We ran HSE06 on r2SCAN geometries on a Zn atom (bonded to 5 O at 1.94 to 2.23 Å) in underdense amorphous InGaZnO4 of density 5.53 g/cm³ (no defects, quench #2) (remark: such values missed their lab check; a learned potential made the glass) and found that its ⁶⁷Zn quadrupole coupling C_Q (eQV_zz/h) is 16.9 MHz.